First-principles data

DFT (r2SCAN) run on Rb4AlGa3Si2Ge2 [Imm2], +2.4% uniaxial strain along [001] finished: longest distance from Rb to its first shell of neighbours = 4.322 Å, mean transverse strain = -0.356 %
DFT (r2SCAN) run on RbHS [Cmcm], at 1.5 GPa finished: longest distance from Rb to its first shell of neighbours = 3.557 Å, change in volume = -9.367 %
hybrid DFT (HSE06) run on RbKSb2S4 [C2], -0.8% biaxial strain in the (001) plane finished: longest distance from Rb to its first shell of neighbours = 3.348 Å, strain normal to the (001) plane = 0.305 %
DFT (r2SCAN) run on RbCa2Cl5 [Immm], at 3 GPa finished: longest distance from Rb to its first shell of neighbours = 3.436 Å, change in volume = -8.366 %
DFT (r2SCAN) run on Cs3RbCu2P2 [Pm], -1.2% biaxial strain in the (100) plane finished: longest distance from Rb to its first shell of neighbours = 4.020 Å